Simulation summary

When Ga2In2STe5 (Cm) ((100)-plane biaxial strain: +3%) is calculated with r²SCAN, the E_strained − E_unstrained is 10.16 meV/atom and the direction-averaged in-plane stress σip (positive for tension) is 1.601 GPa. We ran HSE06 on Cs2NaZnF6 (Fm-3m) (-1% biaxial strain in the (111) plane) (remark: doubtful: the average over energy may be far from the value at the Fermi level itself, and can even change the other way) and found that its density of electronic states g(E) within roughly 0.2 eV on either side of the Fermi level is 0.841 states/eV per atom.